First-principles data

Crystal  Symmetry  Case  Method  Remark  Result
α-cristobalite SiO2(101) with 4.9 NH2 per nm²  -  etch step (*O)3Si(NH2) + H2O(g) → (*O)2Si(NH2)(OH) + *OH (H2O breaking the Si-O back bond), 1.63 nm² cell  r²SCAN+rVV10  the surface is metastable, as it has a lower form  calculated band gap of the thin slab before the reaction step, including surface states 5.44 eV; calculated HOMO–LUMO gap of the thin slab at the transition state, including surface states 4.90 eV; calculated electronic band gap of the product-adsorbed thin slab, with surface states included 5.36 eV
aqueous reaction Si(OH)$_3$-NHSiH$_3$ + HF$_2$⁻ (Si–N scission, SiN_x cluster model)  -  1 explicit waters beyond the reactants, c(etchant) = 1 mol/L, associative  ωB97M-V/C-PCM//B3LYP-D4  this method missed its lab check; with so few waters the separated reactants lie too high, so the etchant seems too reactive  complexation free energy at 25 °C (reactant complex minus separated reactants) 5.2 kJ/mol; Gibbs free energy of the first transition state (Si-F bond formation) relative to the separated reactants at 25 °C 37.8 kJ/mol; G(first intermediate, adduct) − G(separated reactants) at 25 °C 21.3 kJ/mol; Gibbs free energy of TS2 (2 H transfers) relative to the separated reactants at 25 °C 68.4 kJ/mol; Gibbs free energy of the second intermediate (adduct) relative to the separated reactants at 25 °C 12.4 kJ/mol; G(TS3, Si-N breaking) − ΣG(isolated reactants) at 25 °C 12.5 kJ/mol
attack by H$_2$O$_2$, with retention of its O–O bond, that ruptures the Y–O bond of an Y(OH)$_2$(H$_2$O)-OY(OH)$_2$(H$_2$O) cluster representing Y$_2$O$_3$ in aqueous medium  -  3 additional explicit water molecules, 1 M etchant, pathway in which the metal first binds the incoming group  PBE0-D3(BJ)/SMD//B3LYP-D4  this method missed its lab check; includes the metal's uptake of water; the metal may hold too few waters; forms with a further bridge, which can be much lower, were left out  complexation free energy at 25 °C (reactant complex minus separated reactants) -64.1 kJ/mol; ΔG(separated reactants → intermediate) at 25 °C, with the bond still intact and a new ligand other than water on the metal -73.5 kJ/mol; free energy of the second transition state (Y–O bond breaking) relative to the isolated reactants at 25 °C -36.8 kJ/mol; Gibbs free energy change from the separated reactants to the product complex at 25 °C -56.2 kJ/mol
8-formula-unit BaZrO$_3$ perovskite supercell with 4 Sn substituted for Zr  -  stress-free crystal modeled by one SQS with P2/m symmetry, pseudocubic lattice constants a ≤ b ≤ c  PBEsol  the same calculation in r2SCAN+rVV10 missed its lab check; its symmetry isn't settled  soft-mode wavenumber along a 112 cm⁻¹; soft-mode frequency along the b axis 112 cm⁻¹; ω$_{soft}$ (E ∥ c) 113 cm⁻¹; soft-mode fraction of the ionic dielectric tensor component ε$_{ion}$,aa 0.46; relative weight of the soft mode in the phonon part of the permittivity (E ∥ b) 0.44; fraction of the c-axis ionic permittivity due to the soft mode 0.46
subsurface interstitial P under the Si-terminated C49-TiSi$_2$(021) surface  -  axes a < c < b, 1.2 P atoms/nm², most stable site up to 2.37 Å deep  RPBE on rescaled rev-vdW-DF2 geometries  the same calculation in rev-vdW-DF2 missed its lab check on pure metals; the real surface would probably be partly covered by its own adatoms; a host atom moved far off its site; metastable, as a structure with a displaced host atom lies over 1 eV lower  E$_{abs}$(P) vs. PH$_3$(g) − 3/2 H$_2$(g) (exothermic if < 0) 2.80 eV; energy with respect to surface-adsorbed P 3.72 eV
product complex of the gas-phase protolysis Ta((CH3)3CN)(N(CH3)2)3 + CH3CH(CH3)OH → Ta(CH3CH(CH3)O)((CH3)3CN)(N(CH3)2)2 + HN(CH3)2  -  calculated as a singlet  PBE0-D3(BJ)//ωB97X-D3(BJ)  not checked against measurements  ΔH_298 with respect to the isolated reactants -111.8 kJ/mol
monoclinic ZrO2  P21/c  F on O's site next to Mg on Zr's site, in its lowest form at each charge  HSE06  not checked against measurements  relaxation volume at charge -1, Fermi level at the top of the valence band -0.2 Å3; relaxation volume in charge state -1 with the Fermi level at the conduction band minimum 0.4 Å3; strain derivative of the defect formation energy, dE_f/dε, for biaxial tension in the (001) plane, q = -1, E$_F$ at the VBM -6 meV/%; first derivative of the defect formation energy with respect to tensile strain, [100] uniaxial stress, q = -1, Fermi level pinned at the top of the valence band -41 meV/%
gaseous AlMe2(O2CH)  -  name: (formato)dimethylaluminium  binary-encounter-Bethe (BEB) theory on G0W0 levels//ωB97X-D3(BJ)  this method missed its lab check  peak electron-impact total ionization cross section (TICS) 14.1 Å²
hydrogen-passivated Si(110) surface with one H per outermost Si atom  -  F atom (bonded to Si of the surface; one of 3 alike) of reacted ClF3 (split into Cl (on Si) and 3 × F (on Si)), surface concentration Γ = 0.80 nm⁻²  PBEsol ΔSCF on r²SCAN+rVV10 geometries  not checked against measurements; other products may be lower  F 1s binding energy shift with respect to the mean F bonded to Cl in the free ClF$_3$ molecule (3 atoms) -2.01 eV
amorphous In-Ga-O with In:Ga = 3:1  -  In atom (bonded to 6 O at 2.12 to 2.37 Å), defect-free, melt-quenched sample 8  r2SCAN  such values missed their lab check, which had only other elements; a learned potential made the glass  ¹¹⁵In quadrupolar coupling constant C_Q -134 MHz; asymmetry parameter η of the electric field gradient tensor 0.60
SiHCl$_3$ adsorbed on Si-terminated MnP-structured RhSi(011) (b < a < c) precovered with 12.6 Si nm⁻²  -  1.58 nm² surface supercell  RPBE//rev-vdW-DF2  the same calculation in rev-vdW-DF2 missed its lab check on clean surfaces; the search may have missed a lower arrangement of the layer; it binds differently on the clean surface  change in E$_{ads}$ with respect to the pristine surface (positive = less strongly bound) 0.01 eV
V_O+H complex in a-InWO with In:W = 14:1  -  q = -1, μ₃-H with r(In–H) = 1.80, 1.86, 2.44 Å and shortest r(O···H) = 2.37 Å  r2SCAN  a learned potential made the glass; this method's wavenumbers just missed their lab check  maximum harmonic vibrational wavenumber of H 1736 cm⁻¹; Q$_B$(H) -0.43 e
free-standing (101) slab of tetragonal (P42/nmc) Hf$_{0.5}$Zr$_{0.5}$O$_2$ with 6 cation layers  -  indexed on a 3.6 × 3.6 × 5.2 Å cell, Hf and Zr in alternate planes, with 2 H2O taken up on each face, doped with 2 N for O and 1 O vacancy per 45 Å² cell, dopants in the outermost cation layer at the face with the higher vacuum level before doping  one-shot HSE06 on r²SCAN+rVV10 orbitals and geometries  not checked against measurements; sensitive to the arrangement of H; the k-mesh can miss a band edge  IE at the face with the higher vacuum level in the undoped film 6.13 eV; vacuum level minus VBM at the face whose vacuum level was lower before doping 6.48 eV; electron affinity at the face with the higher vacuum level before doping 1.25 eV; E$_A$ at the face with the lower vacuum level prior to doping 1.60 eV; calculated E$_g$ (counting any surface states) 4.88 eV
hydroxylated (0001) surface of wurtzite-type ZnO, bearing 5.6 bridging OH groups per square nanometre  -  reaction O-SnCl3* + H2O → O-SnCl2(OH)* + HCl (co-reactant's ligand exchange; following O-H* + SnCl4 → O-SnCl3* + HCl; the grafted Sn is bonded to one O and one OH of the surface), surface cell area 1.08 nm²  HSE06-D3(BJ)//r²SCAN+rVV10  r2SCAN+rVV10 missed its lab check on barriers; a higher saddle may lie on the way; the barrier may be largely the molecule's release from another site; the polar slab has an unscreened field; the saddle may be that of another motion  activation barrier relative to the adsorbed state 1.61 eV; saddle-point energy relative to the separated reactants 0.20 eV; activation energy of the reverse reaction starting from an intermediate 0.13 eV; overall activation energy, largest rise from any state to a later one, with desorption included 2.08 eV
surface step Al(N(CH$_3$)$_2$)3* + CuCl* → Al(N(CH$_3$)$_2$)3Cl* + Cu* at θ-CuAl$_2$ (101), Al/Cu termination  -  -  harmonic transition-state theory on rev-vdW-DF2  this method missed its lab check on barriers; the surface itself rearranges  log10(k$_f$/s⁻¹) at 200 °C, per site at unit coverages -0.9; log10(k$_f$/s⁻¹) at 300 °C, per site at unit coverages 1.3; log10(k$_f$/s⁻¹) at 400 °C, per site at unit coverages 2.9; common logarithm of the rate constant of the back reaction in s⁻¹ per site, at 300 °C and unit coverages 2.4
zinc-blende Si$_{0.5}$Ge$_{0.5}$  No. 216  Zn$_\text{Si}$, an ordered alloy, charge 0, spin 1, about C3v symmetry, nucleus: Si with 4 Ge at 2.40 Å, 6.04 Å from the atom with the most spin, mean of 6 alike  DD-PBE0 on HSE06 geometries  probably depends on the cell's size  net unpaired spin inside the atomic Voronoi polyhedron 0.014 electrons
α-AlF3(01-12) with one added AlF3 unit  -  ligand transfer F* + CCl4 → Cl* + CFCl3, which hands Cl to the added Al atom (originally bonded to 5 F), 1.92 nm² cell  RPBE//r²SCAN+rVV10  r2SCAN+rVV10 missed its lab check on barriers; a higher saddle may lie on the way; includes a rearrangement after desorption; the barrier may be largely the molecule's release from another site; the products lie above the transition state  overall energy barrier, desorption included (largest energy rise from any state to any later state) 1.23 eV
ditantalum nitride  No. 164  freestanding (01$\bar{1}$1) thin film (t = 1.17 nm), [11$\bar{2}$$\bar{3}$] transport at 300 K, 15 atomic layers, two Ta-terminated surfaces with an as-cut outer Ta–N interlayer distance of 0.18 Å  PBEsol on rescaled r²SCAN geometries  not checked against measurements  ballistic electrical conductance per unit transverse length 8.31 G₀/nm; ballistic conductance normalised to cross-sectional area 0.553 ×10¹⁵ S/m²; ballistic conductance per unit area relative to bulk 0.648; conductivity normalised by its bulk value at the same constant τ 0.346
bare (110) face of NiAl  -  surface Ni atom (bonded to 6 Al and 4 Ni, and to Mg of the adsorbate; 0.1 Å below the adsorbate-free surface's top heavy atom; one of 2 alike) beside adsorbed MgCp2 (with a ligand detached from its metal), surface concentration Γ = 1.08 nm⁻²  r²SCAN ΔSCF on r²SCAN+rVV10 geometries  its lab check passed, but had no case like this; partly dissociated, with a bond stretched by over 18%  Ni 2p3/2 BE (vs. E$_F$, one-point calibration to experiment) 852.69 eV; Ni 2p3/2 chemical shift referenced to the substrate's own Ni 2p3/2 line -0.18 eV; initial-state contribution to the Ni 2p3/2 core-level shift relative to the substrate peak -0.16 eV; final-state (screening) contribution to the Ni 2p3/2 binding energy shift from the substrate line -0.02 eV
nitrogen-doped polar orthorhombic Hf$_{0.5}$Zr$_{0.5}$O$_2$ (space group Pca2_1), N on 3.12% of anion sites, compensating V_O on 1.56% of O sites  -  (111) film, -2% biaxial strain, one Hf$_{16}$Zr$_{16}$O$_{61}$N$_2$ SQS  PBEsol  not checked against measurements  a 5.199 Å; lattice parameter b 5.003 Å; lattice constant c 5.047 Å
a Si dangling bond (backed by three Si) with Al in place of the Si near the interface of SiO2 on Si0.75Ge0.25(001) strained to Si  -  0.8 Å into the Si0.75Ge0.25 from interface 2  r2SCAN  one site in one model; one charge is only metastable; the same calculation in HSE06 missed its lab check  thermodynamic charge-state transition energy (0/-1) from the valence band top of Si$_{0.75}$Ge$_{0.25}$ 0.79 eV
w-Al$_{0.67}$Sc$_{0.33}$N with 4.17% of the anion sites occupied by C and 4.17% by O  -  fully relaxed, one Al$_{32}$Sc$_{16}$C$_2$N$_{44}$O$_2$ SQS, uniform switching through the layered hexagonal (P6_3/mmc) structure  r²SCAN+rVV10  not checked against measurements  ferroelectric switching barrier 88.0 meV per formula unit; energy of the polarization-reversed state with respect to the starting state, for a fixed dopant arrangement 22.5 meV per formula unit; c-axis spontaneous polarization, half the polarization change on switching 103.7 μC/cm²
carbon  No. 227  B$_\text{C}$-Mg$_\text{C}$ associate, charge +1, spin 1, about C3v symmetry, nucleus: C with 4 C at 1.48 to 1.55 Å, 1.48 Å from the atom with the most spin, mean of 3 alike  HSE06  -  isotropic HFCC for ¹³C -7.79 MHz; dipolar part of the ¹³C hyperfine interaction, (A∥ − A$_{iso}$)/2 0.92 MHz; net unpaired spin inside the atomic Voronoi polyhedron 0.000 electrons; s-orbital spin population in the atom's PAW sphere -0.002 electrons; PAW-sphere p spin population of the atom -0.005 electrons
the reaction HCOOH* → HCOO* + H* on Mo(321) precovered with 3.0 (CH3)3CN per nm²  -  1.67 nm² cell  r²SCAN+rVV10//rev-vdW-DF2  the same calculation in rev-vdW-DF2 missed its lab check on clean surfaces' barriers; the layer has a lower arrangement that the search missed; counts from the reactant's rearranged layer; the search may have missed a lower arrangement of the layer; any barrier to entering the layer is left out  transition-state energy referenced to the vapor-phase reactant -1.24 eV
glassy Ga$_2$O$_3$  -  Ga atom (neighbours O at 1.80, 1.82, 1.82 and 1.88 Å; nearest metal Ga at 2.89 Å; 2.51 Å from the defect) at interstitial H (charge +1; as a hydroxyl; nearest metals Ga at 2.5 Å, Ga at 2.5 Å, Ga at 2.8 Å, Ga at 2.9 Å and Ga at 3.2 Å)  r2SCAN  not checked against measurements; a learned potential made the glass; includes a lasting rearrangement of the glass; without the cell's charged background, about 0.2 eV higher per unit of positive charge; with the core hole its sign may differ  initial-state gallium 1s core-electron binding energy minus its mean value in the film without defects 0.41 eV; ΔE$_B$(Ga 1s, initial state) with respect to the same site in the defect-free cell 0.26 eV
LaCl$_3$ (10$\bar{1}$0) surface  -  reaction La(PF3)2* + 3 Cl* → La vacancy + LaCl3(PF3)2(g) at a top La atom (originally bonded to 8 Cl), surface unit cell of 1.96 nm²  RPBE//r²SCAN+rVV10  not checked against measurements; a state may be metastable  energy change on desorption of the etch product 0.73 eV
amorphous In-Zn-O with In:Zn = 5:1  -  O atom (neighbours In at 2.08 Å (which has 5 O), In at 2.14 Å (5 O), In at 2.17 Å (5 O); 3.99 Å from the defect) at interstitial H (charge -1; as H on metal; nearest metals In at 1.9 Å, In at 2.0 Å, Zn at 2.7 Å, In at 2.9 Å and In at 3.5 Å)  HSE06 on r²SCAN geometries  such values missed their lab check; a learned potential made the glass; usually not the lowest form at this charge; includes a lasting rearrangement of the glass  ¹⁷O C_Q 6.08 MHz; asymmetry parameter η of the electric field gradient tensor 0.48
CH$_3$CH$_2$I adsorbed on Ru(0001) precovered with 1.3 dmpd per nm²  -  1.59 nm² cell, dmpd: 2,4-dimethylpentadienyl  optB88-vdW//rev-vdW-DF2  the same calculation in rev-vdW-DF2 missed its lab check on clean surfaces  E$_{ad}$ (negative = bound) -1.29 eV
single Co adatom on Al(111) with Mo in a quarter of its top layer  -  -  r²SCAN+rVV10  this method missed its lab check on metal adatoms; the adatom is metastable, as it's lower once it enters or rearranges the surface; the adatom is partly embedded, or the surface buckles under it; functionals disagree on its spin; the slab's magnetism may be an artefact; the added element's arrangement is assumed  adsorption energy referenced to the isolated gas-phase atom (negative if bound) -3.388 eV
gallium antimonide  -  V$_\text{Ga}$, total magnetic moment 2 μB for q = -1 and 1 μB for q = -2  HSE06  the spin is unsure; such values missed their lab check  reorganization energy in charge state -1, from the optimized geometry of charge state -2 0.06 eV; electron–phonon coupling strength (Huang–Rhys factor) in charge state -1, from the geometry of charge state -2 6.1; effective mode energy in charge state -1, one-dimensional -1/-2 configuration coordinate 9 meV; reorganization energy in charge state -2, from the optimized geometry of charge state -1 0.08 eV; electron–phonon coupling strength (Huang–Rhys factor) in charge state -2, from the geometry of charge state -1 7.3; effective mode energy in charge state -2, one-dimensional -1/-2 configuration coordinate 10 meV
bare rutile-phase SnO$_2$(110) slab  -  ligand transfer O* + NbCl5 → O-NbCl4* + Cl*, which hands Cl to a top Sn atom (originally bonded to 5 O), surface unit cell of 1.29 nm²  r²SCAN+rVV10  sensitive to the slab's thickness  length of the newly formed Cl-Sn bond in the product 2.36 Å; length of the newly formed Nb-O bond in the product 1.85 Å
zinc blende AlN with Be on 12.5% of the cation sites and Zr on 12.5% of the cation sites  -  stress-free, one quasi-random Al36Be6Zr6N48 cell  HSE06 on r²SCAN+rVV10 geometries  not checked against measurements  energy relative to the wurtzite-type (B4) structure 51.5 meV per formula unit